## amorphous SiO2 with 4.1 OH per nm², reaction O-[C3H9Si]* + Ir(MeCp)(chd) → O-Ir(chd)* + [C3H9Si]MeCp (Ir(MeCp)(chd) = (1,3-cyclohexadiene)(methylcyclopentadienyl)iridium) at a full inhibitor layer of (dimethylamino)trimethylsilane (bound by SiMe3(NMe2) + H* → SiC3H9* + C2H7N; 2.8 per nm²), less one molecule per cell,, 1.45 nm² cell, gas at 10 Pa
transition-state theory on rev-vdW-DF2//r²SCAN+rVV10 results
remark: not checked against measurements; from a constrained structure, not a true saddle; one patch of a glass that a learned potential made; the final products' energy is unknown; the slab has a lower form; with estimated vibrations
log10 of the net turnover frequency in s⁻¹ at 150 °C, neglecting competing reactions: -35.5
log10 of the net turnover frequency in s⁻¹ at 250 °C, neglecting competing reactions: -29.1
log10 of the net turnover frequency in s⁻¹ at 350 °C, neglecting competing reactions: -24.7

## OH-terminated amorphous HfO2 (6.7 OH nm⁻²), reaction O-H* + HfCp(OMe)3 → O-Hf(C5H5)(OMe)2* + MeOH (HfCp(OMe)3 = (cyclopentadienyl)trimethoxohafnium) at a full inhibitor layer of butanethiol (bound by BuSH + OH* → C4H9S* + H2O; 3.3 per nm²), less one molecule per cell,, cell footprint 1.19 nm², gas pressure set to 10 Pa
transition-state theory on HSE06-D3(BJ)//r²SCAN+rVV10 results
remark: not checked against measurements; one patch of a glass that a learned potential made; with estimated vibrations
log10 of the net turnover frequency in s⁻¹ at 150 °C, neglecting competing reactions: 4.1
log10 of the net turnover frequency in s⁻¹ at 250 °C, neglecting competing reactions: 3.6
log10 of the net turnover frequency in s⁻¹ at 350 °C, neglecting competing reactions: 2.3

## TiN(111) ending in a complete oxygen layer at the would-be nitrogen sites, with every third O atom bonded to H, reaction Ru(cymene)(chd) → C16H21Ru* + H* (by C-H scission; Ru(cymene)(chd) = (1,3-cyclohexadiene)(p-cymene)ruthenium), cell footprint 0.93 nm², gas pressure set to 10 Pa
transition-state theory on r²SCAN+rVV10 results
remark: this method missed its lab check on sticking probabilities; crowded by its periodic images; the product can fall back, so it assumes a further step that takes 1 s; with estimated vibrations
log10 of the net turnover frequency in s⁻¹ at 150 °C, neglecting competing reactions: -25.7
log10 of the net turnover frequency in s⁻¹ at 250 °C, neglecting competing reactions: -23.1
log10 of the net turnover frequency in s⁻¹ at 350 °C, neglecting competing reactions: -21.8
log10 of the net turnover frequency in s⁻¹ at 450 °C, neglecting competing reactions: -20.9

## bare tungsten(110), reaction [C6H6N]* + MoF6 → F* + [C6H6N]MoF5* at a full inhibitor layer of aniline (bound by aniline → C6H6N* + ½ H2; 2.7 per nm²), cell footprint 1.48 nm², gas pressure set to 10 Pa
transition-state theory on r²SCAN+rVV10 results
remark: not checked against measurements; an unconfirmed saddle; the product can fall back, so it assumes a further step that takes 1 s; with estimated vibrations
log10 of the net turnover frequency in s⁻¹ at 250 °C, neglecting competing reactions: -4.1
log10 of the net turnover frequency in s⁻¹ at 400 °C, neglecting competing reactions: -3.2
log10 of the net turnover frequency in s⁻¹ at 550 °C, neglecting competing reactions: -2.6

## bare copper(111), reaction HfCp2Me2 → HfC11H13* + CH3* (HfCp2Me2 = bis(cyclopentadienyl)dimethylhafnium) at a full inhibitor layer of acetic acid (bound by AcOH → C2H3O2* + ½ H2; 6.7 per nm²), less one molecule per cell,, cell footprint 1.48 nm², gas pressure set to 10 Pa
transition-state theory on rev-vdW-DF2//r²SCAN+rVV10 results
remark: not checked against measurements; an unconfirmed saddle; the inhibitors move aside, over an unknown barrier; with estimated vibrations
log10 of the net turnover frequency in s⁻¹ at 150 °C, neglecting competing reactions: -20.1
log10 of the net turnover frequency in s⁻¹ at 250 °C, neglecting competing reactions: -16.6
log10 of the net turnover frequency in s⁻¹ at 350 °C, neglecting competing reactions: -14.2

## bare ruthenium(0001), reaction Ru(EtCp)2 → C14H17Ru* + H* (by C-H scission; Ru(EtCp)2 = bis(ethylcyclopentadienyl)ruthenium) at a full inhibitor layer of p-toluidine (bound by toluidine → C7H8N* + ½ H2; 1.9 per nm²), cell footprint 1.57 nm², gas pressure set to 10 Pa
transition-state theory on r²SCAN+rVV10 results
remark: not checked against measurements; assumes that the H is carried off; with estimated vibrations
log10 of the net turnover frequency in s⁻¹ at 150 °C, neglecting competing reactions: -7.5
log10 of the net turnover frequency in s⁻¹ at 250 °C, neglecting competing reactions: -6.4
log10 of the net turnover frequency in s⁻¹ at 350 °C, neglecting competing reactions: -5.6